{"formula": "SnGe2C", "sg": "P-6m2", "case": "neutral Sn vacancy, 32-atom cell", "xc": "PBEsol", "remark": "doubtful: the moment doesn't fit the electron count, so bands are partly filled on this k-mesh", "net spin magnetization integrated over the cell [Bohr magnetons]": 0.818, "largest single-site spin moment (m_max) [Bohr magnetons]": 0.138}